Task: estimate the HISS+SOC result for the (100) surface of Ag2SnS2Se in Cmc21 (12.2 Å film).
Answer: electron affinity 4.03 eV

Task: estimate the DFT (LDA) result for Pt<sub>4</sub>PdCu<sub>7</sub> in P-3m1.
Answer: energy of formation -0.11 eV per atom

Q: What does r²SCAN+D3(BJ) give for Sb2OSSe in C2/m?
A: The lattice constant a is 11.21 Å, the lattice constant b is 4.062 Å, the lattice constant c is 10.26 Å, the density is 5.421 g/cm³, the mean distance to the nearest neighbour is 2.310 Å and the β of the conventional cell is 103.8 °.

Q: What does DFT-HSE06 give for Ga-site Si (SiGa) (next to 4 Sb) in Ga<sub>6</sub>AsSb<sub>5</sub> in C2 (1 out of 24) (remark: doubtful)?
A: The substitution energy is 1.52 eV.

Task: estimate the DFT (LDA) result for a neutral O vacancy (VO) in Rb<sub>3</sub>OI in P6<sub>3</sub>/mmc (30-atom cell, μ<sub>i</sub> = μ<sub>i</sub>(pure element)) (remark: doubtful: it includes the strain energy of another functional's geometry).
Answer: defect formation energy 3.93 eV

Task: estimate the DFT-r2SCAN result for a (0001)-cut slab of MgFe<sub>6</sub>Ge<sub>4</sub> (roughly 13 angstroms thick, using the ordered phase's crystallographic axes).
Answer: calculated band gap 0.00 eV

Q: What does GAM give for K<sub>2</sub>IrF<sub>6</sub> in P-3m1?
A: The largest spin moment on one atom is 0.720 μB.

Q: What does DFT-r2SCAN give for a neutral Se vacancy (VSe) (next to 2 Cd and 2 Zn) in MgCdZn<sub>2</sub>Se<sub>4</sub> in Pmm2 (32-atom cell, μ<sub>i</sub> = μ<sub>i</sub>(pure element))?
A: The defect formation energy is 3.20 eV.

Task: estimate the PET-MAD-S 1.6 (machine-learned potential) result for the neutral Mg self-interstitial (Mg<sub>i</sub>) in MgZn<sub>3</sub>Se<sub>3</sub>Te in P3m1 (32-atom cell, μ<sub>i</sub> = μ<sub>i</sub>(pure element)).
Answer: defect formation energy 0.98 eV

Task: estimate the DFT-r2SCAN result for Zr<sub>3</sub>Ni in Cmcm.
Answer: volume 19.9 Å³ per atom

Q: What does DFT-HSE06 give for the (010) surface of LaRh2Zn5 in Immm (11.2 Å film) (remark: doubtful)?
A: The density of states within about 0.2 eV of the Fermi level is 0.348 states/eV per atom.

Task: estimate the r²SCAN+SOC result for C-site Ge (GeC) (next to 4 Si) in Ta<sub>2</sub>TiSi<sub>2</sub>C<sub>5</sub> in P3m1 (1 out of 15).
Answer: substitution energy 1.39 eV